| Compound | System | Theory | Remark | Log10 of the reaction probability per collision from the gas (300 °C, if the layer doesn't block it) |
|---|---|---|---|---|
| the reaction MoCp(CO)2(NO)* → MoCp(CO)2* + NO* on Mo(110) precovered with 6.8 O per nm² | 1.75 nm² cell | harmonic transition-state theory on RPBE//rev-vdW-DF2 | only an estimate, as no saddle converged; may be too fast, as any rise to the separated fragments isn't counted | 0.0 |
| reaction Ru(Me-amd)2(CO)2* → Ru(Me-amd)2(CO)* + CO* on Ru(10-15) precovered with 5.9 CO per nm² | 1.69 nm² cell, Me-amd: N,N'-dimethylacetamidinate | harmonic transition-state theory on rev-vdW-DF2 | this method missed its lab check on clean surfaces' barriers; the saddle has no imaginary mode on a rigid slab; any barrier to entering the layer is left out; may be too fast, as any rise to the separated fragments isn't counted | 0.0 |